When hydroxylated α-Al₂O₃(0001) (15.3 nm⁻² bridging OH) with 0.7 nm⁻² adsorbed HF (1.37 nm² supercell) is calculated with HSE06//r2SCAN+rVV10 (remark: a rebuilt layer, which a real surface needn't reach), the highest occupied state of the slab relative to the vacuum level is -6.41 eV and the conduction band minimum of the slab relative to vacuum is -0.68 eV. When an O vacancy near the interface of Al2O3 on GaN(0001) (0.8 Å into the amorphous Al2O3 from interface 1, the Ga face, (0001), of GaN against Al2O3, total charge +2, reaction: H in the O vacancy + H on a nearby anion → the vacancy + H2) is calculated with r2SCAN + harmonic transition-state theory (remark: one path at one site in one model; only H's modes are counted; no tunnelling; not checked against measurements), the forward kinetic isotope effect, k_H/k_D, at 125 °C is 4.2, the forward kinetic isotope effect, k_H/k_D, at 400 °C is 2.5, the factor by which the reverse reaction is faster with hydrogen than with deuterium at 125 °C is 2.5 and the factor by which the reverse reaction is faster with hydrogen than with deuterium at 400 °C is 2.2. We ran scalar-relativistic MP2 on a pair of neutral Na and Ta atoms in vacuum (lowest-lying state found, central collision (b = 0), energy in the centre-of-mass frame) (remark: not checked against measurements) and found that its r_min(E = 300 eV) is 0.734 Å, its r_min(E = 1000 eV) is 0.524 Å and its r_min(E = 3000 eV) is 0.360 Å. When wurtzite Al0.67Sc0.33N with Ti on 18.8% of the cation sites and compensating vacancies on 6.25% of the cation sites (stress-free, one quasi-random Al20Sc16Ti9N48 cell) is calculated with HSE06 on r2SCAN+rVV10 geometries (remark: this method missed its lab check), the theoretical VBM–CBM gap (counting any defect levels) is 2.27 eV. We ran HSE06 on r2SCAN geometries on a Zn atom (neighbours O at 1.95, 2.00 and 2.03 Å; H at 1.69 Å; nearest metal In at 2.85 Å; 1.69 Å from the defect) at interstitial H (charge -1; as H on metal; nearest metals Zn at 1.7 Å, In at 1.9 Å, Ga at 2.9 Å, Zn at 3.4 Å and Zn at 3.5 Å) in amorphous indium gallium zinc oxide with an atomic ratio of In:Ga:Zn = 1:1:2 (remark: such values missed their lab check; a learned potential made the glass; usually not the lowest form at this charge) and found that its nuclear quadrupole coupling constant C_Q of ⁶⁷Zn is 22.0 MHz and its quadrupole asymmetry parameter η is 0.50. When the reaction CrOF₂(g) + e⁻ → CrOF⁺(g) + F⁻(g) + e⁻ is calculated with PBE0-D3(BJ)//ωB97X-D3(BJ) (remark: not checked against measurements), the thermochemical threshold E_th(0 K) is 11.01 eV. When gaseous GeMe2(CF3) (name: dimethyl(trifluoromethyl)germanium) is calculated with ωB97X-D3(BJ), the shortest center-to-ligand Ge-C distance is 1.953 Å, the longest center-to-ligand Ge–C distance is 2.021 Å, the θ_min(C–Ge–C) is 105 ° and the widest C–Ge–C angle is 113 °. We ran r2SCAN on HSE06 geometries on a Feᵢ center in m-HfO₂ (charge +2, spin 2, about Ci symmetry, nucleus: O with 1 Fe at 1.94 Å and 3 Hf at 2.16 to 2.21 Å, 1.94 Å from the atom with the most spin, mean of 2 alike) (remark: in a test radical the isotropic part was over 25% off the all-electron value) and found that its isotropic ¹⁷O HFCC is -13.1 MHz and its anisotropic ¹⁷O hyperfine coupling constant b (A∥ = a + 2b) is -1.68 MHz. We ran rev-vdW-DF2 on Mo(NH₂)F₆* + H* → Mo(NH₂)F₅* + HF* on the Mo/N-terminated β-Mo₂N(001) surface (remark: this method missed its lab check; only an estimate, as no saddle converged) and found that its E_act vs. separately adsorbed reactants is 1.74 eV. We ran RPBE//rev-vdW-DF2 on SiH₃Br surface species on an WSi₂(112) slab (tetragonal, Si-terminated) (remark: the same calculation in rev-vdW-DF2 missed its lab check) and found that its adsorption energy (negative values indicate binding) is 0.15 eV and its formation energy w.r.t. SiH₄(g) + HBr(g) + H₂(g) is -0.53 eV. We ran optB88-vdW//rev-vdW-DF2 on Al(Me-amd)I adsorbed on Al/Sc-terminated Al3Sc(111) (Me-amd: N,N'-dimethylacetamidinate) (remark: the same calculation in rev-vdW-DF2 missed its lab check) and found that its formation energy relative to Al(s), CH₄(g), NH₃(g), HI(g) and H₂(g) is 0.56 eV. We ran transition-state theory on r2SCAN+rVV10 on the reaction SiH2Cl2(g) → SiHCl2* + H* (dissociative adsorption) at the two atoms of one dimer (bare Si and bare Si) on otherwise H-covered Si(001)-2×1 (2.36 nm² cell) (remark: this method missed its lab check on barriers) and found that its log10[k(800 °C)/s⁻¹], starting from the adsorbed state is 11.5 and its log10[k(1000 °C)/s⁻¹], starting from the adsorbed state is 11.6.